| formula | case | theory | remark | thermochemical threshold energy at 0 K [eV] |
|---|---|---|---|---|
| the gas-phase dissociative electron attachment e⁻ + SO2Cl2 → SO2Cl⁻ + Cl | - | PBE0-D3(BJ)//ωB97X-D3(BJ) | not checked against measurements | -1.42 |
| the gas-phase ion-pair formation e⁻ + SiH2=NH → SiH2⁺ + NH⁻ + e⁻ | parent molecule: silanimine | CCSD(T)//ωB97X-D3(BJ) | not checked against measurements | 13.43 |